First-principles data

With DFT (PBEsol), we obtain for the (110) surface plane of CaPSe₃ (space group P2₁/c, no. 14) (9.0 Å thick layer) an ionization energy of 5.34 eV.
Calculations on the (100) surface plane of CaBiO₂I (space group I4mm, no. 107) (6.0 Å thick layer) with DFT (r2SCAN) yield an ionization energy of 4.22 eV.
With DFT (r2SCAN), we obtain for the (001) surface plane of ScSe₂ (space group C2/m, no. 12) (20.9 Å thick layer) an ionization energy of 5.29 eV.
With HISS, we obtain for the (001) surface plane of ferropseudobrookite (FeTi₂O₅) (20.0 Å thick layer) an ionization energy of 5.79 eV.
Calculations on a sheet of CBiO3 (space group R-3m) (2 layers) with rev-vdW-DF2 yield an ionization energy of 5.54 eV.
With r2SCAN+D3(BJ)-ATM, we obtain for the (010) surface plane of Cd₂HgTe₃ (space group Imm2, no. 44) (13.8 Å thick layer) an ionization energy of 5.26 eV.
With DFT (r2SCAN), we obtain for the (112̄0) surface plane of Sr₂SbBr (space group R3̄m, no. 166) (7.1 Å thick layer) an ionization energy of 3.58 eV.
Calculations on the (112̄0) surface plane of InBiSe₂ (space group R3m, no. 160) (4.2 Å thick layer) with HLE17 yield an ionization energy of 5.84 eV.